Relaxed structures from a DFT study of these cases:
- an O vacancy with added NH near the interface of SiO2 on the polar faces of 4H-SiC
- an O vacancy near the interface of SiO2 on the polar faces of 4H-SiC

They can include metastable forms and reference structures, such as a clean host or a free molecule. Learned potentials proposed many of the starting structures, and made any amorphous part.

A periodic cell (C91H9NO62Si120), relaxed in r2SCAN:
283
Lattice="11.0972 0 0 -0.4268 11.089 0 -0.8096 0.6209 25.9901" pbc="T T T"
C 4.058 4.627 0.509
C 4.929 1.626 0.647
C 3.167 7.616 0.631
C 7.957 1.033 0.737
C 0.968 5.293 0.728
C 6.155 6.854 0.702
C 8.274 9.017 0.705
C 10.848 0.102 0.763
C 1.883 2.373 0.759
C 10.01 3.043 0.785
C 7.029 3.881 0.779
C 9.179 6.058 0.817
C 0.18 8.28 0.804
C 5.3 9.806 0.784
C 2.314 10.551 0.759
Si 3.623 2.889 1.235
Si 2.75 5.844 1.172
Si 6.592 2.166 1.349
Si 5.735 5.121 1.296
Si 4.874 8.076 1.335
Si 1.892 8.809 1.344
Si 7.03 10.312 1.27
Si 1.456 0.652 1.379
Si 0.602 3.57 1.383
Si 8.734 4.308 1.391
Si -0.229 6.576 1.437
Si 7.85 7.312 1.355
Si 9.98 9.49 1.379
Si 4.03 11.034 1.362
Si 9.63 1.356 1.494
C 2.747 5.833 3.128
C 6.59 2.141 3.237
C 3.616 2.888 3.164
C 5.725 5.101 3.197
C 7.872 7.309 3.237
C 4.874 8.062 3.219
C 1.901 8.795 3.233
C 7.03 10.302 3.192
C 4.031 11.026 3.242
C 1.464 0.658 3.261
C 9.598 1.378 3.33
C 0.615 3.599 3.263
C 8.732 4.346 3.264
C -0.225 6.562 3.29
C 9.996 9.511 3.26
Si 5.306 3.376 3.844
Si 2.337 4.115 3.823
Si 4.445 6.33 3.826
Si 6.588 8.561 3.839
Si 6.167 0.419 3.862
Si 3.181 1.168 3.858
Si 0.206 1.885 3.921
Si 8.294 2.622 3.892
Si 10.441 4.833 3.894
Si 7.434 5.584 3.857
Si 1.493 7.062 3.853
Si 9.578 7.794 3.891
Si 3.603 9.297 3.867
Si 0.615 10.016 3.882
Si 8.722 10.741 3.899
C 5.309 3.37 5.747
C 2.339 4.114 5.737
C 7.438 5.585 5.75
C 4.45 6.332 5.732
C 6.586 8.555 5.74
C 6.166 0.406 5.756
C 3.18 1.162 5.762
C 0.196 1.887 5.797
C 8.293 2.621 5.773
C 10.439 4.838 5.773
C 1.489 7.062 5.75
C 9.581 7.796 5.774
C 3.603 9.293 5.762
C 0.617 10.019 5.777
C 8.72 10.745 5.781
Si 1.477 0.658 6.406
Si 9.575 1.385 6.391
Si 6.582 2.127 6.382
Si 3.608 2.882 6.39
Si 0.636 3.618 6.386
Si 8.723 4.35 6.379
Si 5.725 5.1 6.366
Si 2.758 5.833 6.387
Si -0.221 6.567 6.377
Si 7.861 7.316 6.369
Si 4.88 8.056 6.375
Si 1.903 8.787 6.393
Si 10.006 9.521 6.403
Si 7.011 10.267 6.399
Si 4.033 11.015 6.394
C 7.858 7.322 8.245
C 1.474 0.661 8.296
C 9.572 1.382 8.264
C 6.577 2.117 8.266
C 3.609 2.876 8.291
C 0.64 3.619 8.266
C 8.726 4.348 8.257
C 5.722 5.101 8.251
C 2.755 5.832 8.287
C -0.217 6.571 8.254
C 4.882 8.053 8.271
C 1.902 8.786 8.284
C 10.006 9.525 8.288
C 7.01 10.27 8.292
C 4.03 11.011 8.292
Si 6.988 3.848 8.849
Si 9.158 6.104 8.838
Si 7.87 0.908 8.924
Si 4.879 1.643 8.946
Si 1.905 2.392 8.932
Si 10.035 3.097 8.861
Si 4.029 4.599 8.927
Si 1.048 5.337 8.921
Si 6.16 6.821 8.898
Si 3.184 7.556 8.924
Si 0.192 8.291 8.909
Si 8.291 9.036 8.912
Si 5.305 9.773 8.928
Si 2.325 10.512 8.919
Si -0.67 11.256 8.915
C 10.047 3.086 10.724
C 6.98 3.837 10.701
C 9.157 6.109 10.689
C 7.873 0.912 10.835
C 1.903 2.399 10.841
C 4.033 4.6 10.836
C 1.047 5.334 10.833
C 6.161 6.818 10.797
C 3.187 7.558 10.832
C 0.186 8.285 10.801
C 8.289 9.035 10.808
C 5.305 9.772 10.832
C 2.317 10.512 10.806
C -0.675 11.264 10.808
C 4.876 1.641 10.876
Si 8.727 4.345 11.12
Si 1.464 0.664 11.418
Si 5.766 5.08 11.407
Si -0.263 6.551 11.414
Si 7.876 7.289 11.405
Si 1.888 8.788 11.428
Si 10.006 9.532 11.41
Si 9.582 1.416 11.466
Si 6.602 2.151 11.467
Si 3.597 2.891 11.512
Si 0.6 3.613 11.471
Si 2.76 5.834 11.471
Si 4.897 8.049 11.475
Si 7.014 10.27 11.455
Si 4.012 10.985 11.477
C 8.734 4.329 12.844
C 1.464 0.665 13.277
C 5.81 5.065 13.29
C -0.292 6.524 13.319
C 7.893 7.261 13.305
C 1.866 8.782 13.304
C 10.008 9.548 13.281
C 7.016 10.27 13.343
C 9.58 1.443 13.447
C 6.62 2.161 13.402
C 0.561 3.617 13.43
C 2.78 5.849 13.38
C 4.914 8.041 13.421
C 4 10.963 13.382
C 3.578 2.909 13.48
Si 7.63 5.427 13.82
Si 8.351 2.869 13.901
Si 10.189 4.783 13.873
Si 4.553 6.285 13.947
Si 1.414 7.061 13.917
Si 9.588 7.806 13.87
Si 0.607 10.032 13.901
Si 8.72 10.768 13.946
Si 6.148 0.41 13.987
Si 3.151 1.134 13.956
Si 0.219 1.865 14.008
Si 5.347 3.394 13.989
Si 6.656 8.52 13.986
Si 3.546 9.2 14.028
Si 2.243 4.187 14.065
C 8.714 4.397 15.17
H 1.261 7.139 15.366
O 9.533 7.946 15.502
O 2.958 0.988 15.598
O 5.511 3.615 15.62
O 4.797 6.152 15.58
O 6.983 8.552 15.62
O 0.654 10.199 15.55
O 8.719 10.518 15.582
O 0.436 1.655 15.671
O 1.996 4.484 15.685
O 3.315 8.955 15.657
N 5.398 11.461 15.661
H 4.421 11.196 15.766
Si 1.524 0.528 16.237
Si 8.477 9.005 16.154
H 8.694 4.438 16.256
Si 5.188 4.9 16.549
H 10.438 1.774 17.13
Si 2.408 5.136 17.122
O 2.483 6.754 17.12
Si 3.1 8.26 17.127
Si 6.265 0.764 17.238
O 7.508 1.792 17.288
O 3.881 4.553 17.438
O 6.273 5.258 17.688
O 8.744 8.961 17.722
O 4.575 8.251 17.777
O 1.233 11.499 17.837
O 4.943 1.466 17.892
O 10.055 1.559 17.992
O 6.178 10.449 18.006
O 2.105 9.108 18.086
O 1.502 4.594 18.35
Si 8.633 2.172 18.395
O 8.729 3.793 18.534
O 8.957 6.493 18.713
Si 5.602 9.095 18.687
Si 8.389 7.994 18.963
Si 1.483 10.325 18.959
O 6.777 8.06 19.093
Si 4.554 2.238 19.26
O 2.982 2.607 19.321
Si 5.879 5.064 19.292
O 5.46 3.525 19.527
Si 8.704 5.094 19.503
Si 1.873 3.715 19.678
H 4.84 5.989 19.735
O 0.064 10.016 19.655
O 8.151 1.474 19.778
O 4.831 9.565 20.013
O 0.515 3.012 20.216
O 7.233 5.257 20.159
O 2.496 10.674 20.197
O 9.049 8.596 20.295
O 4.926 1.194 20.429
O 9.798 4.886 20.667
Si 4.041 10.765 20.728
Si 10.092 9.704 20.827
O 2.426 4.666 20.9
Si 8.658 1.176 21.281
Si -0.527 3.615 21.315
O 9.255 11.004 21.306
O 9.505 2.489 21.739
O 1.043 6.711 21.766
O -0.232 9.043 22.09
O 7.342 0.919 22.211
Si 1.642 5.261 22.194
O 4.518 10.625 22.273
O 0.401 4.23 22.517
Si 0.184 7.649 22.769
Si 5.621 11.514 23.083
O 9.955 6.805 23.21
O 2.525 5.524 23.525
O 5.218 1.571 23.833
O 8.831 4.457 24.102
O 1.13 7.92 24.062
O 4.094 3.697 24.223
O 9.762 2.025 24.32
O 5.08 5.982 24.317
O 3.93 8.17 24.274
O 6.67 8.247 24.279
O 2.387 10.11 24.339
O 8.712 10.364 24.336
O 6.17 10.663 24.33
O -0.002 11.233 24.334
O 2.618 1.576 24.368
Si 9.585 5.877 24.474
Si 3.675 5.174 24.615
Si 4.071 2.201 24.752
Si 5.318 7.507 24.824
Si 2.437 8.555 24.773
Si 7.317 9.664 24.843
Si 1.497 11.312 24.907
Si 9.631 11.619 24.89
Si 8.795 3.118 25.047
O 7.441 2.138 25.328
O -0.099 5.662 25.287
O 8.54 6.759 25.358
H 0.991 3.005 25.654
H 6.251 4.49 25.674
H -0.649 8.854 25.699
H 4.457 10.437 25.681

A periodic cell (C91H9NO62Si120), relaxed in r2SCAN:
283
Lattice="11.0972 0 0 -0.4268 11.089 0 -0.8096 0.6209 25.9901" pbc="T T T"
C 4.059 4.627 0.51
C 3.169 7.614 0.63
C 7.96 1.03 0.736
C 4.928 1.627 0.65
C 0.97 5.291 0.729
C 6.157 6.853 0.702
C 8.274 9.016 0.702
C 10.849 0.1 0.764
C 1.884 2.371 0.76
C 10.013 3.041 0.787
C 7.031 3.879 0.778
C 9.181 6.056 0.817
C 0.181 8.277 0.803
C 5.302 9.805 0.784
C 2.316 10.549 0.759
Si 3.623 2.889 1.237
Si 2.752 5.843 1.174
Si 6.594 2.164 1.347
Si 5.737 5.119 1.296
Si 4.876 8.074 1.334
Si 1.894 8.807 1.344
Si 7.032 10.31 1.27
Si 1.458 0.65 1.379
Si 0.604 3.568 1.384
Si 8.736 4.306 1.391
Si -0.227 6.574 1.437
Si 7.852 7.31 1.353
Si 9.981 9.488 1.377
Si 4.032 11.032 1.362
Si 9.632 1.353 1.495
C 2.749 5.83 3.129
C 6.593 2.138 3.236
C 3.618 2.886 3.165
C 5.727 5.098 3.196
C 7.874 7.306 3.236
C 4.877 8.059 3.218
C 1.903 8.792 3.233
C 7.033 10.299 3.192
C 4.033 11.023 3.242
C 1.467 0.656 3.26
C 9.601 1.375 3.33
C 0.618 3.596 3.263
C 8.734 4.343 3.264
C -0.223 6.559 3.29
C 9.998 9.508 3.259
Si 5.308 3.373 3.844
Si 2.339 4.113 3.824
Si 4.447 6.327 3.826
Si 6.59 8.558 3.838
Si 6.17 0.416 3.862
Si 3.183 1.165 3.858
Si 0.209 1.882 3.921
Si 8.297 2.619 3.891
Si 10.443 4.83 3.893
Si 7.437 5.581 3.856
Si 1.495 7.059 3.853
Si 9.58 7.791 3.89
Si 3.605 9.294 3.866
Si 0.617 10.013 3.881
Si 8.725 10.738 3.899
C 5.311 3.366 5.746
C 2.341 4.111 5.737
C 7.441 5.58 5.749
C 4.453 6.328 5.731
C 6.589 8.55 5.739
C 6.169 0.403 5.755
C 3.183 1.158 5.762
C 0.199 1.883 5.796
C 8.295 2.617 5.773
C 10.441 4.834 5.773
C 1.492 7.058 5.75
C 9.584 7.792 5.773
C 3.606 9.289 5.762
C 0.621 10.015 5.776
C 8.723 10.74 5.78
Si 1.48 0.654 6.406
Si 9.578 1.381 6.39
Si 6.584 2.123 6.382
Si 3.611 2.878 6.39
Si 0.638 3.614 6.386
Si 8.726 4.346 6.378
Si 5.728 5.096 6.366
Si 2.761 5.829 6.386
Si -0.218 6.563 6.376
Si 7.864 7.312 6.367
Si 4.883 8.052 6.374
Si 1.906 8.783 6.392
Si 10.01 9.517 6.401
Si 7.014 10.263 6.399
Si 4.035 11.012 6.393
C 7.861 7.316 8.243
C 1.477 0.656 8.296
C 9.576 1.377 8.264
C 6.58 2.112 8.265
C 3.612 2.871 8.291
C 0.643 3.614 8.266
C 8.729 4.342 8.257
C 5.726 5.096 8.251
C 2.758 5.827 8.286
C -0.214 6.566 8.253
C 4.885 8.048 8.27
C 1.906 8.782 8.283
C 10.011 9.521 8.286
C 7.014 10.265 8.291
C 4.033 11.007 8.291
Si 6.991 3.842 8.85
Si 9.161 6.098 8.837
Si 7.872 0.904 8.923
Si 4.881 1.638 8.946
Si 1.908 2.386 8.932
Si 10.038 3.092 8.86
Si 4.032 4.594 8.926
Si 1.052 5.332 8.92
Si 6.163 6.816 8.896
Si 3.187 7.551 8.923
Si 0.197 8.285 8.908
Si 8.297 9.03 8.907
Si 5.307 9.769 8.926
Si 2.329 10.508 8.92
Si -0.666 11.251 8.915
C 10.05 3.079 10.723
C 6.982 3.83 10.704
C 9.161 6.1 10.687
C 7.876 0.907 10.834
C 1.905 2.394 10.84
C 4.036 4.594 10.836
C 1.051 5.327 10.832
C 6.165 6.813 10.796
C 3.191 7.552 10.83
C 0.192 8.278 10.799
C 8.297 9.025 10.8
C 5.307 9.767 10.829
C 2.322 10.508 10.807
C -0.671 11.258 10.808
C 4.878 1.636 10.877
Si 8.73 4.336 11.12
Si 1.469 0.659 11.42
Si 5.769 5.076 11.405
Si -0.258 6.545 11.413
Si 7.882 7.281 11.398
Si 1.893 8.784 11.428
Si 10.012 9.524 11.408
Si 7.021 10.259 11.441
Si 9.584 1.409 11.464
Si 6.602 2.143 11.47
Si 3.598 2.886 11.513
Si 0.603 3.606 11.47
Si 2.764 5.829 11.47
Si 4.899 8.044 11.472
Si 4.017 10.982 11.483
C 8.736 4.318 12.846
C 1.473 0.661 13.278
C 5.813 5.063 13.289
C -0.285 6.516 13.318
C 7.903 7.249 13.298
C 1.873 8.78 13.304
C 10.016 9.538 13.279
C 7.026 10.254 13.317
C 9.581 1.435 13.444
C 6.615 2.157 13.417
C 0.564 3.611 13.427
C 2.783 5.845 13.378
C 4.917 8.038 13.418
C 4.013 10.965 13.395
C 3.578 2.906 13.478
Si 7.634 5.418 13.819
Si 8.354 2.86 13.907
Si 10.194 4.775 13.873
Si 4.554 6.282 13.946
Si 1.42 7.058 13.916
Si 9.596 7.797 13.868
Si 0.615 10.03 13.902
Si 8.726 10.758 13.939
Si 6.172 0.401 13.982
Si 3.162 1.129 13.974
Si 0.222 1.858 14.006
Si 5.341 3.396 13.982
Si 6.667 8.506 13.956
Si 3.549 9.205 14.035
Si 2.244 4.183 14.064
C 8.719 4.391 15.172
H 1.264 7.138 15.365
O 9.525 7.923 15.503
O 2.954 1.015 15.606
O 5.504 3.6 15.616
O 4.799 6.142 15.578
O 6.977 8.567 15.604
O 0.669 10.2 15.55
O 8.75 10.499 15.572
O 0.424 1.649 15.668
O 1.99 4.487 15.682
O 3.323 8.936 15.657
N 5.687 11.278 15.673
H 5.736 10.271 15.821
Si 8.485 8.998 16.147
Si 1.527 0.537 16.236
H 8.699 4.436 16.258
Si 5.183 4.888 16.548
H 10.376 1.761 17.092
Si 2.401 5.137 17.12
O 2.478 6.755 17.125
Si 3.09 8.264 17.131
Si 6.211 0.79 17.242
O 7.407 1.872 17.372
O 3.872 4.549 17.433
O 6.268 5.247 17.686
O 8.713 8.964 17.72
O 4.861 1.53 17.779
O 4.566 8.258 17.783
O 1.215 11.506 17.839
O 9.989 1.544 17.952
O 2.093 9.114 18.088
O 6.069 10.497 18.086
O 1.492 4.599 18.347
Si 8.602 2.197 18.411
O 8.752 3.814 18.555
O 8.932 6.514 18.741
Si 5.555 9.101 18.735
Si 8.363 8.015 18.978
Si 1.464 10.332 18.957
O 6.754 8.086 19.114
Si 4.521 2.237 19.198
O 2.953 2.602 19.33
Si 5.862 5.051 19.288
O 5.433 3.514 19.512
Si 8.691 5.11 19.526
Si 1.855 3.723 19.679
H 4.825 5.981 19.723
O 0.043 10.02 19.651
O 8.164 1.492 19.803
O 4.766 9.496 20.074
O 0.488 3.037 20.216
O 7.209 5.245 20.165
O 2.466 10.687 20.202
O 4.95 1.147 20.306
O 9.021 8.631 20.304
O 9.777 4.914 20.7
Si 4.016 10.764 20.718
Si 10.082 9.722 20.836
O 2.418 4.673 20.897
Si 8.664 1.196 21.303
Si -0.539 3.639 21.331
O 9.264 11.027 21.333
O 9.501 2.511 21.766
O 1.042 6.722 21.763
O -0.239 9.048 22.09
O 7.341 0.938 22.224
Si 1.643 5.274 22.194
O 4.488 10.697 22.267
O 0.403 4.245 22.526
Si 0.182 7.656 22.768
Si 5.617 11.536 23.089
O 9.955 6.809 23.212
O 2.529 5.543 23.521
O 5.236 1.593 23.86
O 8.837 4.456 24.103
O 1.128 7.924 24.061
O 4.069 3.698 24.22
O 9.776 2.027 24.325
O 5.083 5.977 24.319
O 3.932 8.166 24.272
O 6.673 8.242 24.279
O 2.393 10.107 24.34
O 8.706 10.371 24.334
O 6.158 10.65 24.316
O 0 11.223 24.337
O 2.622 1.568 24.367
Si 9.589 5.876 24.475
Si 3.671 5.179 24.614
Si 4.066 2.206 24.759
Si 5.321 7.503 24.824
Si 2.439 8.551 24.772
Si 7.313 9.665 24.839
Si 1.499 11.307 24.907
Si 9.634 11.617 24.89
Si 8.804 3.116 25.049
O 7.455 2.129 25.328
O -0.095 5.662 25.288
O 8.543 6.756 25.358
H 0.994 3.004 25.655
H 6.254 4.488 25.673
H -0.647 8.851 25.698
H 4.459 10.436 25.681
